r2SCAN+rVV10 run on Zr(NEtMe)4 adsorbed on fluorinated rutile SnO2(110), with 4.7 terminal F and 4.7 bridging F per nm², coverage 0.58 per nm², intact (remark: a lower structure may have been missed; at best metastable, as a reacted form is lower in r2SCAN+rVV10) finished: nonlocal dispersion term of the adsorption energy = -0.92 eV
r2SCAN+rVV10 run on PCl₃ adsorbed on clean cubic TaN(100) (distorted), coverage 0.65 per nm², reacted: split into P (on N and Ta) and 3 × Cl (on Ta), 3 P-Cl bonds opened (remark: the thin slab distorts; the surface is metastable, as it has a lower form) finished: nonlocal dispersion term of the adsorption energy = -0.52 eV
r2SCAN+rVV10 run on 1,3-dimethylimidazol-2-ylidene adsorbed on TiN(111), with a full layer of O in the places of the next N, and H on one O in three, coverage 1.08 per nm², reacted: C5H9N2 (with H from the surface, unbound) (remark: an idealized termination) finished: nonlocal dispersion term of the adsorption energy = -0.53 eV